Calculated properties

Within LDA, B2AsP (P3m1) (3 + 3 superlattice) is found to have a calculated bandgap energy of 0.9 eV. Within PBEsol, CaAg<sub>3</sub>Ga<sub>2</sub> (Cmmm, orthorhombic) (-1% (001) biaxial strain) (remark: without LO-TO splitting) is found to have a top zone-centre optical mode of 242 cm^-1. HfPbSe<sub>3</sub>Te (P3m1, trigonal) (+1.6% (0001) biaxial strain) was studied in HSE06+D3(BJ), where its calculated bandgap energy equals 0.0 eV. MgCd<sub>3</sub>STe<sub>3</sub> (P3m1, trigonal) was studied in MACE-MPA-0 (machine-learned potential), where its c<sub>44</sub> equals 9.98 GPa, its Poisson's ratio (Hill) equals 0.347, its speed of sound (longitudinal, polycrystalline) equals 3.292 km/s, its polycrystalline shear wave velocity equals 1.592 km/s and its Debye temperature from elastic constants equals 165.5 K. Within PBEsol, KLi2BN2 (I4/mmm) (remark: doubtful: two programs disagree under PBEsol) is found to have a c-axis component of the lattice thermal conductivity tensor at 300 K of 2.966 W/(m·K). Ti<sub>6</sub>Nb<sub>2</sub>MoNi<sub>3</sub> (Cmmm, orthorhombic) was studied in vdW-DF3-opt1, where its V/N equals 15 A^3/atom. Zn<sub>2</sub>SiGeSe<sub>6</sub> (R3, rhombohedral) was studied in optPBE-vdW (remark: without LO-TO splitting), where its top zone-centre optical mode equals 330 cm^-1. Experimentally, unstrained MgTiO3 (geikielite, R-3) has a band gap of 3.7 eV. geikielite (MgTiO3) (R-3) (+3% biaxial strain in the (11-20) plane, other dimensions held) was studied in HISS, where its calculated bandgap energy equals 5.9 eV. Ag3As (Pm-3m) was studied in HSE06, where its calculated smallest valence-to-conduction band gap at the same k-point equals 2.145 eV. Hf<sub>2</sub>Nb<sub>2</sub>CN<sub>3</sub> (P4/mmm, tetragonal) was studied in PBEsol, where its bulk modulus B equals 302 GPa. As<sub>4</sub>SiS<sub>8</sub> (F-43m, cubic) was studied in PBEsol, where its V/N equals 21 A^3/atom. LaRh<sub>2</sub>Si<sub>2</sub>N (I4/mmm, tetragonal) was studied in r²SCAN, where its lowest optical-branch frequency at the BZ center (negative for an imaginary mode) equals 106.5 cm^-1.